Q: What does DFT (r2SCAN) give for substitutional hydrogen on the antimony site (H_Sb) in ordered AlSb₀.₁₂₅As₀.₈₇₅ [F4̄3m, no. 216] (chemically ordered alloy)?
A: The distance between H and its nearest neighbor Al in the +2 charge state is 1.92 Å, the Δr(H) from the lattice site, q = +2 is 0.90 Å, the distance between H and its nearest neighbor Al in the 0 charge state is 1.66 Å and the Δr(H) from the lattice site, q = 0 is 1.32 Å.